monoclinic CuPAsN (C2, #5)
functional: PBEsol
average DOS within approximately ±0.4 eV of the Fermi level: 0.065 states/eV per atom
ΔE_mix vs. I-42d CuPN2 and I-42d CuPAs2: 204.2 meV atom⁻¹

rhombohedral TaNb5C3 (R3, #146), neutral Ta self-interstitial, 36-atom cell
functional: r²SCAN
greatest distance moved by any host atom: 2.146 Å

rhombohedral Ti2Pt3Cu3 (R32, #155)
functional: HSE12s
computed E_gap: 0.00 eV

Nb2W8Mo (C2/m), (100) surface, 15.6 Å film
functional: r²SCAN
surface energy: 3.51 J m⁻²

NbV3O8 (Pm)
functional: HSE06
maximum site-projected spin moment: 1.458 μ_B

triclinic Mg3Cd4S4Se3 (P1, #1), neutral Se-site vacancy (next to 3 Cd and 1 Mg), 28-atom cell
functional: HSE06
mean outward relaxation of the nearest neighbours around the defect: -0.327 Å
greatest distance moved by any host atom: 0.566 Å

KYO2 (P63/mmc), (11-20) surface, 8.6 Å film
functional: HSE06
surface energy: 1.09 J m⁻²

monoclinic AuBS2 (P2_1, #4)
functional: r²SCAN
volume per atom: 18.1 Å^3/atom

tetragonal HfTaSi (P4/nmm, #129), (100) surface, 11.3 Å film
functional: HISS
work function: 4.34 eV

orthorhombic ZrSnS4 (Imma, #74), (110) surface, 10.3 Å film
functional: HSE03
computed E_gap: 1.77 eV

ZrNiGe (Pnma), (001) surface, 7.3 Å film
functional: HSE06
average DOS within approximately ±0.2 eV of the Fermi level: 0.451 states/eV per atom

tetragonal TiTa2Ru4Al (P4/mmm, #123), (110) surface, 6.6 Å film
functional: HSEsol
work function: 4.84 eV

NbW3CoNi3Ge4 (Pm)
functional: HSE06
average DOS within approximately ±0.4 eV of the Fermi level: 0.346 states/eV per atom
ΔE_mix vs. Pm NbW3Ni4Ge4 and Pm NbW3Co4Ge4: 11.07 meV atom⁻¹

monoclinic Pd5Cu2Sb (C2/m, #12), neutral Pd-site vacancy (next to 8 Pd and 4 Sb), 32-atom cell, from the pure elements
functional: r²SCAN
E_f: 0.55 eV

tetragonal Cs2SnCl3Br (I4mm, #107), Sn-site Ga, 1 in 5
functional: r2SCAN+D3(BJ)
net spin magnetization integrated over the cell: 0.956 μ_B
maximum site-projected spin moment: 0.311 μ_B

rhombohedral ZrS2 (R-3m, #166), ultrathin sheet, 1 layer
functional: LDA
electron effective mass m*: 0.43 mₑ

orthorhombic Ti3WMo2B4 (Amm2, #38), neutral B-site vacancy (site 1 of 3), 30-atom cell, from the pure elements
functional: HSE06
remark: doubtful: it includes the strain energy of another functional's geometry
E_f: 3.21 eV

Y6Si2PTe3 (C2/m), neutral Te vacancy (site 2 of 2), 36-atom cell
functional: HSE06
average DOS within approximately ±0.4 eV of the Fermi level: 0.252 states/eV per atom

AuAl (P63/mcm), (0001) surface, 9.5 Å film
functional: PBEsol
average DOS within approximately ±0.2 eV of the Fermi level: 0.307 states/eV per atom

K2ThSnSe4 (P2/m), neutral H interstitial, 32-atom cell
functional: PBEsol
remark: doubtful: the moment doesn't fit the electron count, so bands are partly filled on this k-mesh
net spin magnetization integrated over the cell: 0.500 μ_B
maximum site-projected spin moment: 0.116 μ_B

tetragonal MgRh2Pt (P4/mmm, #123), neutral Pt-site vacancy, 32-atom cell
functional: r²SCAN
average DOS within approximately ±0.4 eV of the Fermi level: 0.849 states/eV per atom

Ba4SbBr5 (C2/m), (110) surface, 19.0 Å film
functional: HSE06
mean NN distance: 3.243 Å
distance between the top and bottom atomic planes of the slab: 18.03 Å
shortest interatomic distance: 3.032 Å

tetragonal Cr2Rh3Zn (P4/mmm, #123), (101) surface, 11.3 Å film
functional: PBEsol
remark: doubtful
work function: 4.44 eV

tetragonal CdZn4S3Se2 (I-4m2, #119), (100) surface, 3.9 Å film
functional: PBEsol
computed minimum direct band gap: 2.045 eV

orthorhombic MnCrGa (Fmm2, #42)
functional: TASK
average DOS within approximately ±0.4 eV of the Fermi level: 0.646 states/eV per atom

orthorhombic Cu3AsTe4 (Pmn2_1, #31), (110) surface, 10.9 Å film
functional: r²SCAN
mean NN distance: 2.528 Å
distance between the top and bottom atomic planes of the slab: 10.25 Å
shortest interatomic distance: 2.455 Å

trigonal WVS3Se (P3m1, #156)
functional: PBEsol+DMFT
highest long-lived on-site d-electron moment in the paramagnetic (PM) phase: 0.502 μ_B
largest equal-time local magnetic moment of any d shell: 1.837 μ_B

monoclinic Ca4PBr5 (C2/m, #12), (010) surface, 4.2 Å film
functional: PBEsol
surface energy: 0.41 J m⁻²

TiMo2Al8 (Cm), neutral Mo vacancy (next to 11 Al and 1 Ti), 33-atom cell, from the pure elements
functional: TPSS
remark: doubtful: it includes the strain energy of another functional's geometry
E_f: 2.06 eV

tetragonal LaRu2SiAs (I4mm, #107)
functional: PET-OMAD-S (machine-learned potential)
C44: 75.18 GPa
VRH Poisson's ratio: 0.266
longitudinal sound velocity vl (polycrystalline): 5.214 km s⁻¹
speed of sound (shear waves, polycrystal): 2.943 km s⁻¹
Debye temperature from elastic wave velocities: 373.4 K

LaAu2Ge2 (I4/mmm)
functional: r²SCAN
average DOS within approximately ±0.4 eV of the Fermi level: 0.277 states/eV per atom

Rb2TaF2Br4 (C2/m), (110) surface, 5.9 Å film
functional: r²SCAN
mean NN distance: 2.457 Å
distance between the top and bottom atomic planes of the slab: 3.626 Å
shortest interatomic distance: 1.920 Å